DFT results

formula & symmetry & system & functional & remark & ΔE$_{f}$ [eV] \\
\hline
TiMo3Te8 & P-6m2 & neutral Mo vacancy (site 2 of 2), 36-atom cell, from the pure elements & rVV10 & - & 3.11 \\
monoclinic Ga$_{2}$Al$_{6}$As$_{5}$Sb$_{3}$ & Cm, no. 8 & neutral As vacancy (V$_\text{As}$) (site 3 of 5), 32-atom cell, from the pure elements & DFT-LDA & doubtful: it includes the strain energy of another functional's geometry & 3.74 \\
rhombohedral PbGe$_{2}$Br$_{6}$ & R-3m, no. 166 & neutral Ge vacancy (V$_\text{Ge}$), 36-atom cell, from the pure elements & r2SCAN+rVV10 & doubtful: the cells may differ in a second way, such as a distortion that only some of them made, so their differences needn't come from the stated change & 2.07 \\
trigonal TaNb$_{2}$N$_{3}$ & P-3m1, no. 164 & neutral N vacancy (V$_\text{N}$) (site 2 of 4), 48-atom cell, from the pure elements & r2SCAN meta-GGA & - & 3.25 \\
Rh2PtNiAl4 & R-3m & neutral Pt-on-Al antisite (next to 6 Al, 1 Ni, 3 Pt and 4 Rh), 32-atom cell, from the pure elements & r2SCAN meta-GGA & - & 1.87 \\
rhombohedral Zr$_{2}$TiMnS$_{6}$ & R3, no. 146 & neutral S vacancy (V$_\text{S}$) (site 2 of 2), 30-atom cell, from the pure elements & r2SCAN meta-GGA & doubtful: it includes the strain energy of another functional's geometry & 3.82 \\
trigonal CdHg$_{4}$Zn$_{3}$S$_{8}$ & P3m1, no. 156 & neutral Hg vacancy (V$_\text{Hg}$) (site 3 of 4), 48-atom cell, from the pure elements & PET-OMat-S (machine-learned potential) & - & 1.99 \\
La2PdZn4Ga3 & P-4m2 & neutral La vacancy, 30-atom cell, from the pure elements & r2SCAN meta-GGA & - & 4.20 \\
tetragonal Y$_{3}$TaPt$_{12}$ & P4/mmm, no. 123 & neutral Y vacancy (V$_\text{Y}$) (site 2 of 2), 32-atom cell, from the pure elements & HSE06 hybrid DFT & doubtful: it includes the strain energy of another functional's geometry & 6.27 \\
hexagonal Zr$_{6}$GaBi$_{2}$ & P-62m, no. 189 & neutral Zr vacancy (V$_\text{Zr}$) (12-fold site), 27-atom cell, from the pure elements & HSE06 hybrid DFT & doubtful: it includes the strain energy of another functional's geometry & 2.94 \\
tetragonal MnCo$_{2}$Sn & P4/mmm, no. 123 & neutral Sn antisite on the Mn site (Sn$_\text{Mn}$), 32-atom cell, from the pure elements & r2SCAN+rVV10 & - & 0.79 \\
orthorhombic TiWB$_{2}$ & Amm2, no. 38 & neutral Ti antisite on the W site (Ti$_\text{W}$), 28-atom cell, from the pure elements & HSE06 hybrid DFT & doubtful: it includes the strain energy of another functional's geometry & -0.78 \\
RhCo2Ni3Al6 & P4/mmm & neutral Co vacancy, 48-atom cell, from the pure elements & r2SCAN meta-GGA & - & 1.29 \\
triclinic Ta$_{2}$Sn$_{3}$SSe$_{9}$ & P1, no. 1 & neutral Se vacancy (V$_\text{Se}$) (site 9 of 9), 30-atom cell, from the pure elements & HSE06+D3(BJ) & doubtful: it includes the strain energy of another functional's geometry & 1.75 \\
InAlSb2 & P-4m2 & neutral Sb-on-Al antisite, 32-atom cell, from the pure elements & HSE06 hybrid DFT & doubtful: it includes the strain energy of another functional's geometry & 1.90 \\
monoclinic Sn$_{5}$Ge$_{4}$Si$_{3}$ & Cm, no. 8 & neutral Si antisite on the Sn site (Si$_\text{Sn}$) (next to 1 Ge, 1 Si and 2 Sn), 36-atom cell, from the pure elements & HSE06 hybrid DFT & doubtful: it includes the strain energy of another functional's geometry & -0.34 \\